[PBEsol] AlIn₅WO₁₂ (aluminum indium tungsten oxide) (P1, No. 1): energy relative to the composition-weighted average of Al₆WO₁₂ and In₆WO₁₂ in their R3̄ forms = 16.92 meV atom⁻¹